First-principles data

Calculations on tavorite LiMn(PO₄)F with r2SCAN+U yield an electron effective mass at 21° from [011̄] of 1.4 m_e and an electron effective mass at 8° from [11̄1̄] of 6.7 m_e.
With r2SCAN shifted to the HSE06 gap + SOC, we obtain for NaAuO in I4/mmm a refractive index n (λ → ∞) of 2.25, a high-frequency dielectric constant of 5.04, a n(589 nm) of 2.43, a birefringence in the long-wavelength limit of 0.183, an optical anisotropy Δn (589 nm) of 0.276 and a direct-transition absorption onset at α = 1 × 10⁴ cm⁻¹ of 2.41 eV.
With r2SCAN meta-GGA, we obtain for V4MnRu5 in P4/mmm an ε′(633 nm) of 13 and an Im(ε) at 633 nm of 40.
With r2SCAN meta-GGA, we obtain for Sc₃RhGa₃Sn₂ in P6̄2m a ρλ along the worst axis of 30.6 ×10⁻¹⁶ Ω m².
With r2SCAN+rVV10, we obtain for FrY₅S₈ in C2/m a hole effective mass along a* of 1.2 m_e, a hole effective mass along b of 1.4 m_e and a hole mass parallel to the c-axis of 3.1 m_e.
With r2SCAN meta-GGA, we obtain for SrCaAuAl in Amm2 a first-neighbor distance r(Au–Al) of 2.58 Å, a first-neighbor distance r(Ca–Au) of 3.18 Å and a first-neighbor distance r(Sr–Al) of 3.30 Å.
Calculations on Y(HF)(BF4)2F in P21/m with r2SCAN meta-GGA yield a me*[010] of 1.7 m_e, an electron effective mass at 9° from the normal to the bc plane of 6.1 m_e and an effective electron mass at 9° to the c direction of 10 m_e.
With HSE06 hybrid DFT, we obtain for CsRbPtS₂ in Imm2 a calculated minimum direct energy gap of 2.90 eV, a calculated band gap with SOC of 2.39 eV and a calculated Eg^dir (with SOC) of 2.87 eV.
Calculations on Na₂Rh₂GeO₆ in C2/m with HSE06 hybrid DFT yield a calculated minimum direct energy gap of 3.89 eV and a calculated band gap with SOC of 3.78 eV.
With r2SCAN meta-GGA, we obtain for CaRhAs in I4₁md an E_form of -1.0 eV/atom.
With r2SCAN+rVV10, we obtain for SrAs in Immm a nearest-neighbour As–As distance of 2.49 Å and a first-neighbor distance r(Sr–As) of 3.13 Å.
With r2SCAN meta-GGA, we obtain for EuNi₂Ge₂ in I4/mmm a stiffness coefficient c11 of 178 GPa, a stiffness coefficient c12 of 45.7 GPa, a stiffness coefficient c13 of 70.6 GPa, a stiffness coefficient c33 of 132 GPa, a stiffness coefficient c44 of 49.5 GPa and a stiffness coefficient c66 of 30.2 GPa.
Calculations on ScNiPdIn in F4̄3m with r2SCAN meta-GGA (remark: metallic, and in good metals electrons carry most of the heat) yield an electron thermal conductivity ke at 300 K (WF law) of 41 W/m·K, a bulk modulus divided by modulus of rigidity of 2.75, a P-wave velocity VP of 4.87 km s⁻¹, a transverse sound velocity of 2.41 km s⁻¹, a mean sound velocity vm of 2.71 km s⁻¹, a Debye temperature of 317 K and a κ_min of 0.84 W/m·K.
Calculations on Hf₃Cu₂ in I4/mmm with r2SCAN meta-GGA yield an E_form of -0.1 eV/atom.
Calculations on Sc₄PdCu₂Al in R3̄m with r2SCAN meta-GGA yield a spectral extent of optical hyperbolicity of 0.00 eV and a mean imaginary part of the interband dielectric function from 800 to 2500 nm of 30.
Calculations on Li₂PuF₈ in C2/m with r2SCAN meta-GGA yield an electron band mass of 22.00 m_e.
Calculations on Cs₃HSe₂O₈ in C2/m with r2SCAN meta-GGA yield an energy offset between the first and second valence bands of 0.00 eV.
With r2SCAN meta-GGA, we obtain for Sc8Ge3Te4Se in R-3m a Fermi-level density of states of 0.32 per eV per atom.
With r2SCAN+rVV10, we obtain for the 121Sb Mössbauer spectrum of SrAu₂Sb₂ in P2₁/m a mean isomer shift δ with respect to InSb of -0.84 mm/s.
With r2SCAN+rVV10 shifted to the HSE06 gap, we obtain for C₁₀H₁₀Cl₆N₂O₂U in P1̄ a refractive index at 589 nm in a direction 27° from the a axis of 1.61, an index of refraction at 50° to the b-axis for a wavelength of 589 nm of 1.79 and an index of refraction at 42° to the b-axis for a wavelength of 589 nm of 1.89.
With r2SCAN meta-GGA, we obtain for ThZn4 in I4/mmm a ⟨q_Bader⟩(Th) of 1.71 e and a ⟨q_Bader⟩(Zn) of -0.43 e.
With r2SCAN+rVV10, we obtain for K₂BaCdBi₂ in Pmc2₁ a 6s-projected electron count per Bi site in the occupied bands of 1.8, an occupied Bi 6s band center relative to the valence band maximum of -10.03 eV, a 6p-projected electron count per Bi site in the occupied bands of 4.7 and an occupied Bi 6p band center relative to the valence band maximum of -1.25 eV.
Calculations on BiScIn₂O₆ in R3 with r2SCAN meta-GGA yield an electron density-of-states effective mass of 1.5 m_e, an effective density of states at the conduction band edge at 300 K of 4.8e+19 cm^-3, an energy separation to the next conduction band of 0.92 eV, a hole effective mass of 4.0 m_e, a DOS effective mass m*_DOS (holes) of 12 m_e and a valence band effective density of states Nv at 300 K of 1.1e+21 cm^-3.
Calculations on CaGeN₂ in Pna2₁ with r2SCAN + SOC yield a r2SCAN+SOC band gap of 3.51 eV.